At the r2SCAN level, V₂Pd₆Au (C2/m) shows an absolute local spin moment on V including SOC of 1.76 μ_B.
According to r2SCAN+U, LiAgNpBr6 (P-31c) has an absolute local spin moment on Np including SOC of 2.85 μ_B and a total spin moment (SOC included) of 2.88 μB per formula unit.